[transition-state theory on HSE06-D3(BJ)//r2SCAN+rVV10] 4H-SiC(0001), with one OH on each top Si atom, reaction O-H* + MoO2Cl2 → O-MoO2Cl* + HCl (first ligand exchange), 0.98 nm² surface cell (remark: r2SCAN+rVV10 missed its lab check on barriers; a higher saddle may lie on the way; on the hexagonally stacked one of this polytype's two terraces): log10 k (s⁻¹) for barrier crossing from the adsorbed state, 300 °C = 5.5, log10 k (s⁻¹) for barrier crossing from the adsorbed state, 400 °C = 6.3
[DD-r2SCAN] diamond cubic Si (Fd-3m), interstitial C next to interstitial H, net spin 1 μB at charge 0 and 0 μB at charge -1 (remark: such values missed their lab check): vertical photoionization energy for electron emission from charge state -1 = 0.30 eV, vertical emission energy for radiative capture of a hole by the defect in charge state -1 = 0.85 eV
[optB88-vdW//rev-vdW-DF2] the reaction Mo(N(CH3)2)* → Mo(CH3NCH2)* + H* on Mo(110) (remark: the same calculation in rev-vdW-DF2 missed its lab check): forward barrier Ea,fwd, referenced to the adsorbed reactant = 0.80 eV
[r2SCAN ΔSCF] wurtzite gallium nitride, Si_N center, charge -1, atom: Ga with 3 N at 1.96 Å and 1 Si at 2.19 Å, 2.2 Å from the defect (remark: such values missed their lab check, which had only other elements): Ga 2p core-level shift relative to the perfect crystal = -1.00 eV, Ga 2p initial-state CLS vs. defect-free bulk = -0.64 eV, ΔEB(Ga 2p) due to final-state effects (vs. the pristine host) = -0.36 eV
[HSE06] one Cl atom replacing one O atom in amorphous In-Ga oxide (In:Ga atomic ratio 3:1), at an O position whose bonds measured 1.89 and 1.98 Å to Ga and 2.15 and 2.45 Å to In before the defect was created (remark: a learned potential made the glass; not checked against measurements; one site in one model): reaction energy ΔE for V_O (charge 0) + ½Cl2 → filled site (charge +1) with EF at the conduction band minimum (negative if favourable) = -1.88 eV, reaction energy ΔE for V_O (charge +2) + ½Cl2 → filled site (charge +1) with EF at the conduction band minimum (negative if favourable) = -0.24 eV
[ωB97X-D3(BJ)] gaseous Mg(OMe), name: methoxomagnesium: Mg–O distance = 1.774 angstrom
[rev-vdW-DF2] titanium replacing one host atom in the outermost plane of the copper (110) surface: height of the titanium atom over the uppermost atoms of the pristine surface = 0.16 angstrom, Ti displacement from the ideal lattice site = 0.16 angstrom, shortest Ti–Cu distance = 2.57 angstrom, AIM atomic charge q_Ti = 1.10 e, max. host atom displacement = 0.05 angstrom
[PBEsol] Ru_1 on Pd(100): shortest distance to an Pd atom at the most stable adsorption site = 2.47 angstrom, height above the topmost atom of the clean surface at the most stable adsorption site = 1.46 angstrom, q_Bader at the most stable adsorption site = 0.33 e, magnitude of the Hirshfeld atomic spin population N↑ − N↓ of the adatom at the minimum-energy site = 2.47 Bohr magnetons
[r2SCAN+rVV10 + harmonic transition-state theory on rescaled r2SCAN geometries and vibrations] tantalum nitride (P-62m, No. 189), F hopping between interstitial positions, kick-out path with F replacing lattice N, slowest axis, lying in the (001) plane (remark: not checked against measurements; a lower path may have been missed): common logarithm of the diffusion constant in m² s⁻¹ at 100 °C = -68.2, common logarithm of the diffusion constant in m² s⁻¹ at 400 °C = -40.6, common logarithm of the diffusion constant in m² s⁻¹ at 800 °C = -27.8, diffusion activation energy Q (from the slope of the Arrhenius plot at 400 °C) = 4.59 eV, log10 of the diffusion pre-exponential factor D0 (m²/s) at 400 °C = -6.2
[HSE06] O vacancy in W(110)/a-Al2O3/W(110) with Δn_O = +6.2 nm⁻², d = 1.4 Å from the electrode's outermost plane, interface 2, 1 Al + 3 W coordination, 8.8×10¹³ cm^-2 (remark: one site in one model; unstable Bader basins): Bader electrons gained by the electrode from the defect = 1.13
[LAK + Boltzmann transport with a constant relaxation time] BaIr2In9 (P6/mmm, No. 191), cell and coordinates from the r²SCAN meta-GGA (remark: the same calculation in r2SCAN missed its lab check on Hall coefficients for a constant mean free path): ordinary low-field Hall coefficient RH for B ∥ a at 295 K (negative for electrons) = 15.8 ×10⁻¹⁰ m³/C, low-field ordinary Hall coefficient RH at 295 K for B ∥ c = 22.2 ×10⁻¹⁰ m³/C, direction-averaged initial slope dρ_H/dB of the ordinary Hall resistivity at 295 K (negative if electron-like) = 17.9 ×10⁻¹⁰ m³/C
[HSE06] Sb on Ga's site in free-standing monolayer GaTe (remark: such sites, shapes and spins missed their lab check): net magnetic moment from spin at q = 0 = 0.0 Bohr magnetons, d_min(Sb–Ga) in charge state 0 = 2.60 angstrom, atomic charge of Sb by Bader partitioning, total charge 0 = 0.23 e, net magnetic moment from spin at q = -1 = 1 Bohr magnetons, d_min(Sb–Ga) in charge state -1 = 2.61 angstrom, atomic charge of Sb by Bader partitioning, total charge -1 = 0.17 e
[HSE06 on r2SCAN+rVV10 geometries] antiparallel PtSe2 homobilayer with the stacking sequence AbC AcB, +4% in-plane biaxial strain, sites labeled bottom to top, uppercase for anions and lowercase for cations (remark: not checked against measurements): V_top − V_bottom (mean electrostatic potential at each layer's atoms) = 80.5 mV
[r2SCAN+rVV10//rev-vdW-DF2] the reaction Co(CH2CHCH)* → Co* + CH2CHCH* on Si-terminated CoSi2(111) (remark: this method puts whole depositions too far uphill): reaction energy with each species adsorbed separately = -0.27 eV
[r2SCAN+rVV10] atomic H adsorbed on TiN(111), with a full layer of NH in the places of the next N, θ = 1.08 nm⁻² (remark: an idealized termination): sum of the net atomic Bader charges over the adsorbate = 0.38 e, work function change upon adsorption = -0.12 eV, absolute net spin population of the adsorbate from Hirshfeld analysis = 0.00 Bohr magnetons
[B2GP-PLYP-D3(BJ)//ωB97X-D3(BJ)] gaseous VOF, name: fluorooxovanadium (remark: not checked against measurements; spin-contaminated): first vertical ionization energy = 9.64 eV
[ωB97M-V//r2SCAN+rVV10 with a CCSD(T) cluster correction] α-cristobalite SiO2(101) terminated by 4.9 non-geminal single silanol groups per nm², reaction O-SiMe2(NMe2)* + MeOH → O-SiMe2(OMe)* + HNMe2 (co-reactant's ligand exchange; following O-H* + SiMe2(NMe2)2 → O-SiMe2(NMe2)* + HNMe2; the grafted Si is bonded to one O of the surface), 1.63 nm² surface cell (remark: not checked against measurements; includes a rearrangement after desorption; the by-product is still bonded): product desorption energy = -0.60 eV
[HSE06 on r2SCAN geometries] amorphous indium gallium zinc oxide with an atomic ratio of In:Ga:Zn = 3:2:1, Ga atom (neighbours O at 1.80, 1.89 and 1.90 Å; nearest metal Zn at 2.66 Å; 1.83 Å from the defect) with the most spin in its sphere at an O vacancy holding one H (charge 0; as H on metal; the missing O was bonded to 1 Ga and 3 Zn; nearest metals Zn at 1.7 Å, Ga at 1.8 Å, Zn at 2.0 Å, In at 3.2 Å and Ga at 3.5 Å) (remark: not checked against measurements; a learned potential made the glass; this method's Ga and In couplings were 30 to 70% too small in two measured radicals; the isotropic part lacks core polarization; this form is never the stable one in HSE06): Ga-69 isotropic HFCC = 1695 MHz, ⁶⁹Ga principal hyperfine coupling (smallest in magnitude) = 1616 MHz, intermediate-magnitude ⁶⁹Ga A-tensor principal component = 1620 MHz, principal value of A(⁶⁹Ga) with the largest magnitude = 1850 MHz
[LAK + Landauer transport] (30-34) symmetric tilt grain boundary about the [1-210] axis in hcp Ru (remark: the same calculation in r2SCAN missed its lab check): ASR (area-specific resistance) = 0.448 fΩ m², average electron reflection coefficient = 43.0 %, Landauer–Büttiker conductance per unit area = 0.9597 ×10¹⁵ S/m²
[r²SCAN] polar orthorhombic HfO2 (space group Pca2₁), (101) film, equibiaxial strain -2%, single domain, long axis labelled 1, polarization axis labelled 3 with its sense taken from the fluorite parent (remark: not checked against measurements): elastic constant C44 = 103 GPa, elastic constant C55 = 102 GPa, elastic constant C66 = 150 GPa
[HSE06 on r2SCAN geometries] amorphous InGaZnO4 generated with a cooling rate of 270 K/ps, O atom (bonded to 2 In, 1 Ga and 1 Zn at 1.92 to 2.24 Å), melt-quench model no. 7, without defects (remark: such values missed their lab check; a learned potential made the glass): C_Q(¹⁷O) = 1.95 MHz
[ωB97M-V//ωB97X-D3(BJ)] reaction SnCl4(OH2)⁺(g) → SnCl3(OH2)(g) + Cl⁺(g) (remark: not checked against measurements): dissociation energy at 0 K = 6.16 eV
[PBEsol with a finer k-mesh on r2SCAN+rVV10 geometries] a shorted capacitor of wurtzite AlN (0001) between SrO-ended SrVO3(001) electrodes, 8 cation planes thick, cubic perovskite SrVO3 strained to fit the film, single domain (remark: the same calculation in HSE06 missed its lab check; an electrode reconstructed; an interface reacted; sensitive to spin; a band edge is near the Fermi level in r2SCAN+rVV10, so carriers may spill into the film): electron Schottky barrier height with polarization pointing away from the interface = 3.98 eV, electron injection barrier at the electrode to which the polarization points = -0.03 eV, Φp (P pointing away from the interface) = 0.08 eV, hole Schottky barrier height with polarization pointing toward the interface = 4.09 eV
[TASK on r2SCAN geometries] In2O3 (Ia-3) with Zr on 6.25% of the In sites (1.9×10²¹ cm⁻³), periodic array of neutral dopants, site beside 6 O, at the undoped r2SCAN lattice, site symmetry 2, no spin-orbit coupling (remark: not checked against measurements; another form is close in energy, and other methods may prefer it): Fermi energy measured from the bottom of the conduction band for rigid filling of the undoped host bands with as many electrons = 1.593 eV, DOS at the Fermi level in the rigid-band approximation (undoped host, same electron density) = 2.4e+21 per eV per cm³